We ran r2SCAN on interstitial Ni in monoclinic HfO2 in P21/c (net spin 0 μB at charge 0 and 1 μB at charge -1) (remark: one charge is never the lowest (negative U); one charge would lose its carrier to a band) and found that its mass-weighted displacement ΔQ between the charge states (0/-1) is 2.58 amu^½ Å and its largest displacement of an atom between the charge states (0/-1) is 0.19 Å.

When loss of the acetylacetonate ligand from Rh(acac)(CO)₂* to give Rh(CO)₂* + acac* on Rh(211) bearing 5.6 preadsorbed Al per nm² (1.78 nm² cell, acac: acetylacetonate) is calculated with harmonic transition-state theory on rev-vdW-DF2 (remark: this method missed its lab check on clean surfaces' barriers; it may split as it lands; the barrier may be too high, as the path starts above the reactants' lowest state; may be too fast, as any rise to the separated fragments isn't counted; further bonds break past the saddle), the log10 of the forward rate constant in s⁻¹ (200 °C) is -4.2, the log10 of the forward rate constant in s⁻¹ (300 °C) is -0.9 and the log10 of the forward rate constant in s⁻¹ (400 °C) is 1.4.